Simulation summary

zinc oxide (ZnO), P at the O position (P$_{O}$), spin state with total moment 1 μB for defect charge +6 and 0 μB for defect charge +5
functional: HISS
remark: it has rearranged away from the named sites; the same atoms are lower as another defect; an unsure charge correction
ΔQ (+6/+5): 7.76 amu^½ Å
maximum ionic displacement between the +6 and +5 charge states: 0.57 angstrom

α-alumina, H-F pair (H$_{i}$–F$_{O}$), N↑ − N↓ equivalent to 1 μB at q = +3 and 0 μB at q = +2, higher-lying local minimum at q = +3
functional: HSE06 hybrid DFT
remark: the pair isn't bound at some charges
ΔQ (+3/+2): 1.62 amu^½ Å
maximum ionic displacement between the +3 and +2 charge states: 0.16 angstrom